coherent epitaxial Zn film on V(110); RPBE (remark: the same calculation in r2SCAN+rVV10 missed its lab check on wetting; a layer relaxed to another structure in this method); energy per film atom to move the first monolayer from on top of the substrate to just below its top layer: 0.93 eV
pseudomorphic Ru on Pd(100); r2SCAN+rVV10 (remark: this method missed its lab check on wetting; the program warned about an electronic state; the slab's magnetism may be an artefact); energy per film atom to move the first monolayer from on top of the substrate to just below its top layer: -0.64 eV